When BaGdCuTe$_3$ in Cmcm is calculated with r2SCAN meta-GGA, the calculated smallest direct band-gap energy E$_g$,dir is 1.17 eV.
When Li5Ni2NbO8 in P2 is calculated with HSE06 hybrid DFT, the calculated smallest direct band-gap energy E$_g$,dir is 2.67 eV and the crystal density is 4.39 g/cc.
When In2TiBr6 in R-3 is calculated with HSE06 hybrid DFT, the calculated smallest direct band-gap energy E$_g$,dir is 1.87 eV.
We ran HSE06 hybrid DFT on half-Heusler TbNiSb in F-43m (remark: 4f levels left out) and found that its calculated smallest direct band-gap energy E$_g$,dir is 1.55 eV.